Simulation summary

Formula  System  Functional  Remark  FS energy vs. lone neutral passivated center and H₂O(g) [eV]
silicon dangling bond back-bonded to three silicon atoms near the interface of Al₂O₃ with Si(001)  0.5 Å into the Si from interface 2, the lower (001) face of Si against Al2O3, total charge 0, reaction: Si-F + H2O → Si-OH + HF  HISS  one path at one site in one model; an end point may not be fully relaxed; the path dips below its end; not checked against measurements  0.22
a Ga dangling bond (backed by three N) near the interface of SiO2 on the polar faces of Al0.25Ga0.75N  0.6 Å into the Al0.25Ga0.75N from interface 1, the metal face, (0001), of Al0.25Ga0.75N against SiO2, total charge 0, reaction: among the atoms of Ga-Cl + H2O, a step that breaks Al-Cl and forms Al-O  HISS  one path at one site in one model; not checked against measurements  -1.53